DFT results

According to DFT (r2SCAN), Al4 As1 P1 Sb2 (#156) has a mean electron mass of 0.23 m_e.
At the DFT-PBEsol level, Al2 As1 In1 P2 (#8) (remark: doubtful) shows a mean electron mass of 0.33 m_e.